Calculated properties

| crystal | space group | case | functional | remark | result | observed |
|---|---|---|---|---|---|---|
| Sc2Sn3N4 | No. 164 | - | HSE06 | - | density of states within about 0.2 eV of the Fermi level 0.100 states/eV per atom | - |
| Co4LiGaGe2 | No. 123 | - | LDA | - | density of states within about 0.2 eV of the Fermi level 0.642 states/eV per atom | - |
| Ce2AgAuSi2 | No. 156 | uniaxial [1-100] strain of -4.5% | PBEsol+SOC | doubtful: the average over energy may be far from the value at the Fermi level itself, and can even change the other way | density of states within about 0.2 eV of the Fermi level 2.757 states/eV per atom | - |
| Bi-IV | No. 64 | (010) biaxial strain, ε = -2.25% | mBEEF | - | density of states within about 0.2 eV of the Fermi level 0.503 states/eV per atom | - |
| SrPd5 | F-43m | - | LDA | - | density of states within about 0.2 eV of the Fermi level 0.770 states/eV per atom | - |
| Fe3Si2 | No. 166 | - | AM05 | - | density of states within about 0.2 eV of the Fermi level 0.771 states/eV per atom; spin polarisation near the Fermi level -51.88 %; largest spin moment on one atom 1.556 μB | - |
| Co4AgPd | No. 123 | - | LDA | - | density of states within about 0.2 eV of the Fermi level 0.995 states/eV per atom; spin polarisation near the Fermi level -63.81 %; largest spin moment on one atom 1.722 μB | - |
| MoRh2Ga | No. 139 | - | TPSS | - | density of states within about 0.2 eV of the Fermi level 0.894 states/eV per atom; mean Fermi velocity 2.911 10⁵ m/s | - |
| Sc3AsSeS | No. 44 | (001) biaxial strain, ε = -1% | HSE06 | - | density of states within about 0.2 eV of the Fermi level 0.350 states/eV per atom | - |
| Al3Y3AgCuIn | No. 174 | - | PBEsol | - | density of states within about 0.2 eV of the Fermi level 0.423 states/eV per atom | - |
| Hf6NiGa2 | No. 189 | uniaxial [0001] strain of -0.5% | r2SCAN | - | density of states within about 0.2 eV of the Fermi level 0.918 states/eV per atom; uniaxial stress, positive in tension -0.895 GPa | - |
| WC-type NbN | P-6m2 | +1.5% shear strain between [1-100] and [0001] | MS2 | - | density of states within about 0.2 eV of the Fermi level 0.092 states/eV per atom | - |
| Ti6MnCo | No. 139 | - | r2SCAN | - | density of states within about 0.2 eV of the Fermi level 1.108 states/eV per atom | - |
| Ti2Ag | No. 139 | uniaxial [001] strain of -2.25% | LDA | - | density of states within about 0.2 eV of the Fermi level 0.649 states/eV per atom; mean Fermi velocity 3.386 10⁵ m/s | - |
| Rh2Pd7 | No. 69 | - | HISS | - | density of states within about 0.2 eV of the Fermi level 0.410 states/eV per atom; spin polarisation near the Fermi level -65.34 %; largest spin moment on one atom 1.673 μB | - |
| CrNb4 | I4/m | on the lattice of TaNb4 | LDA | - | density of states within about 0.2 eV of the Fermi level 1.404 states/eV per atom | - |
| Si4CSn3 | No. 25 | - | AM05 | - | density of states within about 0.2 eV of the Fermi level 0.158 states/eV per atom | - |
| PtCoO2 delafossite | - | - | optB86b-vdW | - | density of states within about 0.2 eV of the Fermi level 0.205 states/eV per atom; mean Fermi velocity 5.626 10⁵ m/s | - |
| SnTe | No. 194 | starting prototype: NiAs | HSE06 | - | density of states within about 0.2 eV of the Fermi level 0.125 states/eV per atom | - |
| Sc3CoZn2 | No. 123 | - | AM05+SOC | - | density of states within about 0.2 eV of the Fermi level 0.818 states/eV per atom; largest spin moment on one atom 0.004 μB | - |
| SrMoAsO2 | No. 123 | - | PBEsol | - | density of states within about 0.2 eV of the Fermi level 0.355 states/eV per atom | - |
| Ta2Al | No. 139 | - | PBEsol | - | density of states within about 0.2 eV of the Fermi level 0.972 states/eV per atom; mean Fermi velocity 3.003 10⁵ m/s; shear modulus (Hill average) 52.85 GPa; Young's modulus (Hill average) 143.9 GPa; elastic constant C11 213.3 GPa; elastic constant C12 194.7 GPa | - |
| Fe3Sn | P63/mmc | +1% uniaxial strain along [1-100], other dimensions held | AM05 | - | density of states within about 0.2 eV of the Fermi level 0.679 states/eV per atom; spin polarisation near the Fermi level -8.06 %; largest spin moment on one atom 2.233 μB | unstrained Fe3Sn (D0_19, P63/mmc): ordered moment 2.27 μB (for Fe, 77 K) |
| Si | No. 221 | +2.25% biaxial strain in (001), no Poisson relaxation | LDA | - | density of states within about 0.2 eV of the Fermi level 0.444 states/eV per atom; mean Fermi velocity 12.95 10⁵ m/s | - |